DFT results

Compound  Symmetry  Case  Method  Ionization potential [eV]
InGaPSb  P3m1  (11-20) surface, 8.4 Å film  DFT (PBEsol)  4.86